Simulation summary

r²SCAN+rVV10 predicts that intermetallic FeRh5Ga4 (P4/mmm) has an E_form of -0.65 eV per atom.

DFT (r2SCAN) gives BaCuSeF (P4/nmm) an E_form of -2.26 eV per atom.

r²SCAN+D4 gives As1 Se2 (C2/m) an E_form of -0.06 eV per atom.

r²SCAN+rVV10 predicts that Mg1 Na6 O24 P4 Si2 Ti3 (P1) has an E_form of -2.79 eV per atom.

DFT (r2SCAN) predicts that monoclinic LiYO2 (P21/c) has an E_form of -3.16 eV per atom.

hybrid DFT (HSE06) gives Ag2 P2 Si1 (I-42d) an E_form of -0.14 eV per atom.

r²SCAN+rVV10 predicts that Bi8 Ge7 Pd1 Se20 (Cm) has an E_form of -0.30 eV per atom.

DFT (r2SCAN) predicts that kesterite AgCuZnSnSe4 has an E_form of -0.45 eV per atom.

DFT (r2SCAN) gives the iron tungsten nitride FeWN2 (P6_3/mmc) an E_form of -0.40 eV per atom.

r²SCAN+rVV10 gives As7 Bi8 Re1 S24 (P1) an E_form of -0.25 eV per atom.

r²SCAN+rVV10 gives the indium niobium oxide InNb3O9 (P2_1) an E_form of -2.71 eV per atom.

DFT (r2SCAN) predicts that intermetallic Nd2Ir (Pnma) has an E_form of -0.65 eV per atom.